compound; space group; system; theory; remark; result
ordered Mg0.125Zn0.875Se; F-43m, no. 216; Ag incorporated on the Zn sublattice, ordered-alloy cell, site 4b, Se coordination number 4, mean interatomic distance to these Se atoms 2.47 Å; DD-RSH-CAM; this method missed its lab check on levels; "zero phonon line (electron capture at charge 0) 2.41 eV; relaxation energy (electron capture at charge 0) 0.19 eV; mean phonon energy (electron capture at charge 0) 24 meV; lower bound on the Huang Rhys factor (electron capture at charge 0) 7.9; classical barrier to nonradiative capture (electron capture at charge 0) 6.54 eV; emission peak if radiative (electron capture at charge 0) 2.22 eV"
ordered Mg0.25Zn0.75Se; P-43m, no. 215; Ti interstitial, atomically ordered alloy; DD-RSH-CAM; "a lower state may be missing; this method missed its lab check on levels"; "zero phonon line (hole capture at charge +1) 2.36 eV; relaxation energy (hole capture at charge +1) 0.30 eV; mean phonon energy (hole capture at charge +1) 28 meV; lower bound on the Huang Rhys factor (hole capture at charge +1) 11.0; classical barrier to nonradiative capture (hole capture at charge +1) 3.47 eV; emission peak if radiative (hole capture at charge +1) 2.06 eV"